At the harmonic transition-state theory on RPBE//rev-vdW-DF2 level, scission of surface-bound Al(CH₃)₃ into surface-bound Al(CH₃)₂ and CH₃ on Mo(110) predosed with F to 10.7 atoms/nm² (1.12 nm² surface supercell) (remark: the layer has a lower arrangement that the search missed; the saddle has no imaginary mode on a rigid slab; the layer rearranges into a higher form than its reference, and a lower one may exist; may be too fast, as any rise to the separated fragments isn't counted) shows a decadic logarithm of the reactive sticking coefficient at 300 °C in the absence of blocking by the layer of -7.3.
At the harmonic transition-state theory on RPBE//rev-vdW-DF2 level, the dissociation of adsorbed Ru(acac)3 into adsorbed Ru(CH₃C(O)CHC(CH₂)O)(acac)2 and adsorbed H on Ru(0001) (acac: acetylacetonate) shows a log10 γ at 300 °C, γ = reaction probability per gas-surface collision of -20.1.
According to harmonic transition-state theory on rev-vdW-DF2, the reaction Rh(acac)(cod)* → Rh(cyclo[CH2CH2CHCHCH2CHCHCH])(acac)* + H* on Rh(111) precovered with 10.2 H per nm² (1.57 nm² cell, acac: acetylacetonate, cod: 1,5-cyclooctadiene) (remark: this method missed its lab check on clean surfaces' barriers; any barrier to entering the layer is left out; may be too fast, as any rise to the separated fragments isn't counted) has a decadic logarithm of the reactive sticking coefficient at 300 °C in the absence of blocking by the layer of 0.0.